compound; space group; system; method; theoretical band gap [eV]
CdSn4Se5; I4/m; (110) surface, 13.2 Å film; DFT-LDA; 0.40